Computed values

r²SCAN predicts that IrRuCa2Si2 (space group P-4m2) has a minimum iridium–silicon bond distance d_min of 2.41 Å, a minimum ruthenium–silicon bond distance d_min of 2.41 Å and a minimum calcium–ruthenium bond distance d_min of 3.04 Å.
r²SCAN gives Zn11AuBa (space group C2/m) a minimum gold–zinc bond distance d_min of 2.57 Å, a shortest Zn–Zn distance of 2.57 Å and a minimum barium–zinc bond distance d_min of 3.33 Å.
r2SCAN+U gives MoPr3O7 (space group P212121) a minimum molybdenum–oxygen bond distance d_min of 1.85 Å and a minimum praseodymium–oxygen bond distance d_min of 2.33 Å.
r²SCAN predicts that Ga12ZnY3 (space group P4/mmm) has a shortest Ga–Ga distance of 2.79 Å, a minimum zinc–gallium bond distance d_min of 2.79 Å and a minimum yttrium–gallium bond distance d_min of 2.98 Å.
r²SCAN predicts that Cs2TiO(P2O7) (space group Pnma) has a minimum phosphorus–oxygen bond distance d_min of 1.49 Å, a minimum titanium–oxygen bond distance d_min of 1.65 Å and a minimum cesium–oxygen bond distance d_min of 3.00 Å.
r2SCAN+U predicts that U2CaO6 (space group Immm) has a minimum uranium–oxygen bond distance d_min of 2.17 Å and a minimum calcium–oxygen bond distance d_min of 2.36 Å.
r²SCAN predicts that BiPt6Sc12 (space group Im-3) has a minimum scandium–platinum bond distance d_min of 2.50 Å and a minimum scandium–bismuth bond distance d_min of 3.26 Å.
r²SCAN gives InPd4Ca2Sb3 (space group P-4m2) a minimum palladium–antimony bond distance d_min of 2.59 Å, a minimum palladium–indium bond distance d_min of 2.70 Å and a minimum calcium–antimony bond distance d_min of 3.37 Å.